Calculated properties

At the LDA level, ZrS2 (Fm-3m) shows a volume of 19.3 Å³/atom.
According to HSE06, Ti2N2ClBr (Pmm2) (+1.5% biaxial strain in the (001) plane) has a theoretical smallest direct gap of 1.466 eV.
At the PBE level, In3P2As (Cm) (-3% biaxial strain in the (001) plane) shows a volume of 26.7 Å³/atom.
At the r2SCAN level, a 2D form of HfSnSe4 shows a vacuum work function of 6.02 eV.